[r²SCAN] MgNa2O12Si5 in P2/c: avg. Bader charge (Na) = 0.89 e, avg. Bader charge (Mg) = 1.77 e, avg. Bader charge (Si) = 3.34 e, avg. Bader charge (O) = -1.69 e
[r²SCAN] Y2Pd3ZnSi4 (yttrium palladium zinc silicide) in P-4m2: avg. Bader charge (Y) = 1.76 e, avg. Bader charge (Pd) = -1.31 e, avg. Bader charge (Zn) = 0.07 e, avg. Bader charge (Si) = 0.08 e
[r²SCAN] Al3Hf2Ir2NiZr in Amm2: avg. Bader charge (Hf) = 1.68 e, avg. Bader charge (Zr) = 1.64 e, avg. Bader charge (Ni) = -3.08 e, avg. Bader charge (Ir) = -3.06 e, avg. Bader charge (Al) = 1.40 e
[r²SCAN] Ba2PtIn2 in C2/m: avg. Bader charge (Ba) = 1.17 e, avg. Bader charge (Pt) = -1.45 e, avg. Bader charge (In) = -0.44 e